Crystal; Symmetry; System; Functional; Remark; Result
In2Ga2PAs3; Amm2; substitutional titanium on the indium site, site fraction 1/8; HSE; -; substitution energy -0.24 eV
MgScS2; R-3m; -; r²SCAN; -; density of states within about 0.4 eV of the Fermi level 0.433 states/eV per atom
TaCoCuAl; P4mm; substitutional gold on the cobalt site, site fraction 1/8; GGA-PBEsol; -; substitution energy 0.99 eV
MgLaRhSi2; I-4m2; -; r2SCAN+SOC; doubtful: it includes the strain energy of another functional's geometry; energy of formation -0.78 eV/atom
TiWMoAl9; Fmm2; substitutional silicon on the aluminum site (next to 8 Al, 1 Mo, 1 Ti and 2 W), site fraction 1/27; PET-MAD-S 1.6 (machine-learned potential); -; substitution energy 0.51 eV
Zr4NbCN4; Cm; neutral carbon self-interstitial, 30-atom supercell; r²SCAN; doubtful: the cells may differ in a second way, such as a distortion that only some of them made, so their differences needn't come from the stated change; density of states within about 0.4 eV of the Fermi level 0.288 states/eV per atom
La5Ga2; C2/c; -; TASK; -; density of states within about 0.4 eV of the Fermi level 0.899 states/eV per atom
Al4GaSb3Se3; Pmm2; -; HSE; -; calculated band gap 1.26 eV